First-principles data

[r²SCAN+rVV10] atomic fluorine on the bare Ni(111) surface, adsorbate density 1.20 nm^-2: d_min(F_ads-Ni_surf) = 2.01 angstrom